According to r²SCAN+rVV10, an Al atom (bonded to H and 2 C, and to 2 Ru of the surface) of intact adsorbed AlHMe2 on Ru(0001) surface with a monolayer of hydrogen adsorbed at fcc hollow sites (θ = 0.99 nm⁻²) (remark: a bond of the surface opens) has a length of the Al–H bond of 1.81 Å, a shortest Al–C bond of 1.96 Å, a largest bond length d(Al–C) of 1.97 Å, a d_min(Al_ads–Ru_surf) of 2.70 Å, an Al-Ru bond length to surface (max) of 2.90 Å and a height above the topmost non-hydrogen atom of the adsorbate-free surface of 2.5 Å.